Computed values

crystal  symmetry  method  remark  result
Ba₃(VO)₂(PO₄)₄  P1̄  r²SCAN  -  distance between the nearest phosphorus and oxygen atoms 1.51 Å; distance between the nearest vanadium and oxygen atoms 1.61 Å; distance between the nearest barium and oxygen atoms 2.73 Å
Ba₈RhPt₂Ag  P2/m  r²SCAN  -  mean Bader effective charge QB of Ba 0.91 e; mean Bader effective charge QB of Rh -2.00 e; mean Bader effective charge QB of Pt -1.89 e; mean Bader effective charge QB of Ag -1.49 e
K₂Th₂PuTe₆  C2/m  r2SCAN+rVV10  -  5f-projected electron count per Pu site in the occupied bands 5.7; band center ε_5f − EF of occupied Pu states -0.59 eV; 5s-projected electron count per Te site in the occupied bands 1.7; band center ε_5s − EF of occupied Te states -11.59 eV; 5p-projected electron count per Te site in the occupied bands 4.6; band center ε_5p − EF of occupied Te states -3.20 eV
TlPaSe3  R-3  r2SCAN+rVV10  -  E_form -1.2 eV per atom
C₂H₁₂Br₄HgN₂O  P2₁/m  r2SCAN+rVV10 shifted to the HSE06 gap  -  refractive index at 589 nm at 22° to the c axis 1.85; refractive index n at 38° from [100] (λ = 589 nm) 1.87; index of refraction for b-polarized light (589 nm) 1.94
Y3Sc2Zn3  Immm  r²SCAN  -  N(EF) 1.19 per eV per atom
Rb₆Cl₅F  C2/m  r2SCAN + SOC  -  hole-band spin splitting 0.00 meV; valence-band spin-splitting strength αv 0.00 eV Å; magnitude of the conduction-band spin splitting 0.00 meV; SOC-induced spin-splitting parameter α (conduction band) 0.00 eV Å
Y4NiTe3  Cmmm  r2SCAN+rVV10  metallic, and in good metals electrons carry most of the heat  bulk-to-shear modulus ratio 1.78; speed of sound (longitudinal) 4.30 km s⁻¹; transverse acoustic velocity 2.44 km s⁻¹; Debye-averaged speed of sound 2.71 km s⁻¹; Debye temperature θD 267 K; minimal lattice thermal conductivity (k_min) 0.56 W/(m K)